First-principles data

HSE06 run on InGa2AlAs4 in Pmm2, +0.8% (001) biaxial strain finished: volume = 24.4 A^3/atom
LDA run on LaNi2P2 in I4/mmm, +2% biaxial strain in the (001) plane, other dimensions held finished: near-Fermi-level density of states (DOS, window half-width ≈ 0.2 eV) = 0.374 states/eV per atom, strain energy = 13.24 meV atom⁻¹, mean biaxial stress (tension positive) = 6.724 GPa
TASK run on Cu2MnI4 in I-42m finished: largest single-site spin moment (m_max) = 4.499 μB
PBEsol run on Pb2Fe2OS2F2 in I4/mmm finished: near-Fermi-level density of states (DOS, window half-width ≈ 0.2 eV) = 0.477 states/eV per atom, spin polarization ratio near the Fermi energy = -34.70 %, shear modulus (VRH average) = 36.20 GPa, polycrystalline Young's modulus (Hill) = 93.92 GPa, elastic stiffness constant C11 = 145.9 GPa, elastic stiffness constant C12 = 62.52 GPa